DFT results

| Compound | Case | Method | Remark | Result |
|---|---|---|---|---|
| Zn segregated at the Σ5 (210)[001] symmetric tilt grain boundary in fcc Ir | one solute atom per 0.83 nm² | RPBE | the same calculation in r2SCAN missed its lab check | impurity segregation energy from substitutional solution in bulk iridium, energetically most favourable site (negative if bound) -0.35 eV |
| SiO2 on (001)-oriented Si0.75Ge0.25 strained to match the silicon lattice | Si atom (bonded to 4 O at 1.60 to 1.63 Å; 3.1 Å from the defect's centre; 1.4 Å into the amorphous SiO2 from the interface) at interstitial H (charge -1; 3.3 Å into the amorphous SiO2 from the interface) in a stack | PBEsol ΔSCF on HSE06 geometries | atoms' shifts narrowly missed their lab check; one small model of the interface; the alloy is an ordered stand-in; a bond of the stack has broken; the frozen core made Si's shifts 12% too large in test molecules | Si 2p BE shift vs. the same atom without the defect -0.26 eV; initial-state contribution to the Si 2p core-level shift relative to the same atom without the defect -0.25 eV; final-state (screening) contribution to the Si 2p binding energy shift relative to the same atom in the defect-free structure -0.01 eV |